First-principles data

* Ta₅Cr (space group Cmmm, No. 65): r²SCAN lattice parameter a 4.613 Å, lattice parameter b 13.70 Å, lattice parameter c 3.225 Å, mass per unit volume 15.59 g cm⁻³, average nearest-neighbor distance 2.738 Å, smallest interatomic separation 2.657 Å
* Ba₂RuInO₆ (space group Fm3̄m, No. 225), In-site Sn (Sn_In), site fraction 1/4: r²SCAN (remark: not the ground state) lattice parameter a 8.200 Å, average distance from the dopant site to its 6 nearest neighbors 2.073 Å, change in average atomic volume -0.561 %